formula  symmetry  functional  result
UAmO$_4$  R-3m  r²SCAN+U  nearest neighbours (U–O) 2.14 Å; nearest neighbours (Am–O) 2.41 Å
LaRuPN  P4/nmm  r2SCAN meta-GGA  nearest neighbours (P–N) 1.70 Å; nearest neighbours (Ru–P) 2.32 Å; nearest neighbours (La–N) 2.46 Å
Na$_3$LaU$_2$Te$_6$  C2/m  r²SCAN+rVV10  nearest neighbours (U–Te) 3.18 Å; nearest neighbours (La–Te) 3.22 Å; nearest neighbours (Na–Te) 3.22 Å
ScPd$_5$  P-62m  r2SCAN meta-GGA  nearest neighbours (Pd–Pd) 2.77 Å; nearest neighbours (Sc–Pd) 2.81 Å
Ba$_4$YPt$_3$O$_{12}$  C2/m  r2SCAN meta-GGA  nearest neighbours (Pt–O) 1.97 Å; nearest neighbours (Y–O) 2.20 Å; nearest neighbours (Ba–O) 2.75 Å
MgRh$_2$Ga  P4/mmm  r2SCAN meta-GGA  nearest neighbours (Rh–Ga) 2.58 Å; nearest neighbours (Mg–Rh) 2.69 Å
Cu$_6$MnTaS$_8$  P-4m2  r2SCAN meta-GGA  nearest neighbours (Mn–S) 2.18 Å; nearest neighbours (Cu–S) 2.29 Å; nearest neighbours (Ta–S) 2.31 Å
SrCu$_2$Zn  Pmmn  r2SCAN meta-GGA  nearest neighbours (Cu–Zn) 2.48 Å; nearest neighbours (Sr–Cu) 3.04 Å
NiPd2AuAl4  R-3m  r2SCAN meta-GGA  nearest neighbours (Pd–Al) 2.51 Å; nearest neighbours (Ni–Al) 2.52 Å; nearest neighbours (Au–Al) 2.68 Å
YMgAu$_4$Zn$_2$  R-3m  r2SCAN meta-GGA  nearest neighbours (Au–Zn) 2.70 Å; nearest neighbours (Mg–Au) 2.70 Å; nearest neighbours (Y–Au) 3.00 Å
CsPdPu$_2$S$_4$  Cmcm  r2SCAN meta-GGA  nearest neighbours (Pd–S) 2.38 Å; nearest neighbours (Pu–S) 2.75 Å; nearest neighbours (Cs–S) 3.34 Å
KLiCoO$_3$  Cmcm  r²SCAN+U  nearest neighbours (Co–O) 1.76 Å; nearest neighbours (Li–O) 1.95 Å; nearest neighbours (K–O) 2.67 Å
NiPd$_3$Se$_4$  P4$_2$/m  r2SCAN meta-GGA  nearest neighbours (Ni–Se) 2.31 Å; nearest neighbours (Pd–Se) 2.46 Å
MoPd$_4$Ag  Pmmm  r2SCAN meta-GGA  nearest neighbours (Pd–Pd) 2.66 Å; nearest neighbours (Mo–Pd) 2.67 Å; nearest neighbours (Ag–Ag) 2.77 Å
Ca$_2$U$_2$O$_7$  P-1  r²SCAN+U  nearest neighbours (U–O) 1.96 Å; nearest neighbours (Ca–O) 2.34 Å
Zr$_6$IrN  P-1  r2SCAN meta-GGA  nearest neighbours (Zr–N) 2.20 Å; nearest neighbours (Zr–Ir) 2.66 Å